Computed values

Calculations on Au substituting for Si at the Σ19 (331)[1-10] symmetric tilt grain boundary in diamond-cubic Si (substituting for Si 1.2 Å from the boundary plane, charge 0, one solute atom per 0.97 nm²) with r2SCAN (remark: not checked against measurements) yield a segregation energy relative to a substitutional site in bulk Si (negative = favorable segregation) of -0.31 eV.